Calculated properties

Within DFT (PBEsol), a cerium substitutional on scandium (site 1 of 2) in Sc2InAlO6 (R3) (on 1 of 8 sublattice sites) is found to have a unit-cell edge length a of 5.309 Å, a c lattice constant of 13.88 Å, an average of the 6 shortest interatomic distances from the doping site of 2.304 Å and a relative change in volume per atom of 2.833 %.

A germanium substitutional on indium in InGaPAs (R3m) (on 1 of 7 sublattice sites) was studied in DFT (PBE), where its calculated gap between the highest occupied and lowest unoccupied levels equals 0.000 eV.

Within DFT (PBEsol), a (101) slab of RuNiSi4 (~13 Å thick ({111} of the parent cubic lattice), outermost Si replaced by Al) is found to have an electron work function of 4.33 eV.

the monoclinic NaOH (010) surface (P2_1/m) (8.4 Å slab) was studied in DFT (r2SCAN), where its calculated lowest direct bandgap equals 3.285 eV.